We ran rev-vdW-DF2 on a film, in (100) orientation, of Ba2Cu2O3 (ca. 13 Å thick, in the ordered crystal's own setting, outermost Ba sites occupied by Pb) and found that its electron affinity is 3.56 eV.